{"formula": "ordered Ga0.25Al0.75N", "sg": "Pm", "case": "Si-on-Al substitution", "xc": "a hydrogen-like model (on r2SCAN's band mass)", "remark": "a hydrogen-like estimate", "donor ionization energy [eV]": 0.05, "deepest defect level measured from the nearest band edge [eV]": 0.05}